Calculated properties

[PBE+D3(BJ)] zinc-blende InP (space group F-43m), (110) surface, 6.2 Å film: computed lowest direct band-gap energy E_dir = 1.175 eV [experimental value: bulk InP (F-43m): band gap 1.42 eV]
[LDA] 9R-ZnS(11-20) (space group R3m, #160), 3.7 Å thick: mean nearest-neighbor separation = 2.214 Å, distance between the top and bottom atomic planes of the slab = 2.226 Å, min. internuclear distance = 2.213 Å
[SevenNet-l3i5 (machine-learned potential)] GaSc4YN6 (space group P2/m, #10), O_{N} (site 2 of 4), 1/12 substitution: ΔE_sub = -3.33 eV
[PBE+D3] ordered KCl0.6Br0.4 (space group R-3m, #166) (remark: doubtful: it includes the strain energy of another functional's geometry): ΔE_f = -2.04 eV per atom
[PBEsol] ordered Mg0.2Cd0.8Se(100) (space group I-4m2, #119), 4.3 Å thick: CBM depth below vacuum = 3.81 eV
[rev-vdW-DF2] MoRu2Ir2Al4 (space group P3m1): D(E) averaged from about 0.4 eV below to about 0.4 eV above E_F = 0.730 states/eV per atom
[RPBE] ZnGeN2 (space group P21/c), (010) surface, 15.9 Å film: CBM depth below vacuum = 3.95 eV
[PBE] SnGeSi2O8 (space group P1, #1) (remark: doubtful: it includes the strain energy of another functional's geometry): mixing energy relative to GeSiO4 and SnSiO4 in the Pc structure = 5.603 meV/atom
[PBE] 2-MnP4 (space group P-1), (010) surface, 10.8 Å film (remark: doubtful): surface energy γ = 0.86 J m-2
[optB88-vdW] SnGeS4 (space group P2/m) (remark: doubtful): hole effective mass m_h* harmonically averaged over directions = 0.883 m0
[SevenNet-l3i5 (machine-learned potential)] rock-salt TiC, B_{C}, 1/16 substitution: ΔE_sub = 0.84 eV
[PBEsol] alpha-Zr, Na_{Zr}, 1/36 substitution: D(E) averaged from about 0.4 eV below to about 0.4 eV above E_F = 1.120 states/eV per atom